First-principles data

| Crystal | Symmetry | Method | Result |
|---|---|---|---|
| monoclinic AlGa3Sb3As | Pm | MACE-MPA-0 (machine-learned potential) | Hill shear modulus 26.31 GPa; aggregate Young's modulus Y (VRH) 67.35 GPa; highest Gamma-point phonon wavenumber of the calculated cell 304.8 1/cm; alloy formation enthalpy from the Amm2 parent compounds Ga3AlSb4 and Ga3AlAs4 21.65 meV/atom; polycrystalline Poisson's ratio ν (Hill average) 0.280; empirical-model Hv 3.973 GPa |
| trigonal ScLiSSe | P3m1 | PET-OMat-S (machine-learned potential) | Hill shear modulus 13.93 GPa; aggregate Young's modulus Y (VRH) 38.08 GPa; elastic stiffness coefficient c11 95.82 GPa; elastic stiffness coefficient c12 29.70 GPa; elastic stiffness coefficient c13 26.06 GPa; elastic stiffness coefficient c33 76.60 GPa |
| monoclinic SnTiSr4O8 | C2/m | PBEsol | Hill shear modulus 66.30 GPa; aggregate Young's modulus Y (VRH) 169.6 GPa; highest Gamma-point phonon wavenumber of the calculated cell 788.4 1/cm; polycrystalline Poisson's ratio ν (Hill average) 0.279; isotropic aggregate VP 6.316 km s⁻¹; transverse wave speed cT in a polycrystalline solid 3.497 km s⁻¹ |
| monoclinic HgAg2GeS3Te | Cm | PBEsol | Hill shear modulus 15.81 GPa; aggregate Young's modulus Y (VRH) 42.73 GPa; polycrystalline Poisson's ratio ν (Hill average) 0.352; isotropic aggregate VP 3.359 km s⁻¹; transverse wave speed cT in a polycrystalline solid 1.607 km s⁻¹; Debye temperature ΘD from the average sound velocity 186.1 K |
| KAgMgSeS | P-1 | PET-MAD-S 1.6 (machine-learned potential) | Hill shear modulus 9.27 GPa; aggregate Young's modulus Y (VRH) 23.82 GPa; polycrystalline Poisson's ratio ν (Hill average) 0.285; isotropic aggregate VP 2.991 km s⁻¹; transverse wave speed cT in a polycrystalline solid 1.640 km s⁻¹; Debye temperature ΘD from the average sound velocity 181.0 K |
| hexagonal CuSnP | P-62m | PET-OMAD-S (machine-learned potential) | Hill shear modulus 18.05 GPa; aggregate Young's modulus Y (VRH) 50.75 GPa; elastic stiffness coefficient c11 115.8 GPa; elastic stiffness coefficient c12 77.69 GPa; elastic stiffness coefficient c13 79.25 GPa; elastic stiffness coefficient c33 103.2 GPa |
| Cd2Pb2SSe3 | P3m1 | SevenNet-0 (machine-learned potential) | Hill shear modulus 5.25 GPa; aggregate Young's modulus Y (VRH) 14.95 GPa; elastic stiffness coefficient c11 43.67 GPa; elastic stiffness coefficient c12 26.57 GPa; elastic stiffness coefficient c13 25.11 GPa; elastic stiffness coefficient c33 55.02 GPa |
| CsMg2Cd2As3 | P4mm | PET-OMat-S (machine-learned potential) | Hill shear modulus 15.08 GPa; aggregate Young's modulus Y (VRH) 37.85 GPa; elastic stiffness coefficient c11 68.14 GPa; elastic stiffness coefficient c12 15.21 GPa; elastic stiffness coefficient c13 10.83 GPa; elastic stiffness coefficient c33 34.67 GPa |